Computed values

## CSi7 (Amm2), +2.4% equibiaxial strain in (100), other strain components zero
MACE-MPA-0 (machine-learned potential) results
strain energy Es: 11.97 meV/atom
avg. in-plane stress (+ = tension): 4.273 GPa

## TaWN2 (P3m1), +4.5% equibiaxial strain in (0001), other strain components zero
SevenNet-0 (machine-learned potential) results
strain energy Es: 79.15 meV/atom
avg. in-plane stress (+ = tension): 19.39 GPa

## cubic CsHgCl3 (Pm-3m), -1.5% [110] uniaxial strain
DFT (PBE) results
strain energy Es: 0.563 meV/atom
stress along the uniaxial loading direction (positive for tension): -0.376 GPa

## CrVO4-type iron(III) vanadate, sheared by +1.5% between the [001] and [010] axes
PET-OMat-S (machine-learned potential) results
remark: not the ground state
strain energy Es: 0.479 meV/atom
shearing stress: 0.824 GPa

## W2Se3S (Cm), +2.4% equibiaxial strain in (001), other strain components zero
GFN1-xTB (tight binding) results
strain energy Es: 13.60 meV/atom
avg. in-plane stress (+ = tension): 4.743 GPa

## Sc2Au2O3Se3 (C2), +1% [100] uniaxial strain
PET-OMAD-S+D3(BJ) (machine-learned potential) results
strain energy Es: 0.828 meV/atom
stress along the uniaxial loading direction (positive for tension): 1.579 GPa

## indium gallium zinc oxide (InGaZnO4) (R3m), +1.5% equibiaxial strain in (0001), other strain components zero
DFT (PBE) results
strain energy Es: 5.751 meV/atom
avg. in-plane stress (+ = tension): 4.891 GPa

## WMoIrAg (Pmm2), [100] axis strained by +1.6%, remaining dimensions unchanged
PET-OMat-S (machine-learned potential) results
strain energy Es: 5.138 meV/atom
stress along the uniaxial loading direction (positive for tension): 6.363 GPa

## Cd2Sn2SSe3 (R3m), ε_biax = -1% in the (10-10) plane
DFT-LDA results
strain energy Es: 1.379 meV/atom
avg. in-plane stress (+ = tension): -0.911 GPa

## PtAgCu2 (P2/m), ε_biax = +2% in the (001) plane
EAM (force field) results
strain energy Es: 7.843 meV/atom
avg. in-plane stress (+ = tension): 4.451 GPa

## Pb2SiSe4 (P21/c), -1.5% biaxial strain in the (001) plane
GFN1-xTB (tight binding) results
strain energy Es: 1.405 meV/atom
avg. in-plane stress (+ = tension): -0.628 GPa

## TaWTi6C8 (P2/m), [010] axis strained by -2.25%, remaining dimensions unchanged
GFN1-xTB (tight binding) results
strain energy Es: 7.662 meV/atom
stress along the uniaxial loading direction (positive for tension): -12.20 GPa